## a single Zr adatom on Rh(111)
PBEsol results
shortest adatom–Rh bond length at the saddle point of the hop with the lowest activation energy: 2.34 angstrom
adatom z coordinate at the saddle point of the easiest hop, with the clean surface's topmost atom at z = 0: 1.87 angstrom
q_Bader at the saddle point of the easiest hop: 1.27 e
Hirshfeld spin moment (absolute value) of the diffusing adatom at the top of the lowest hopping barrier: 0.00 μB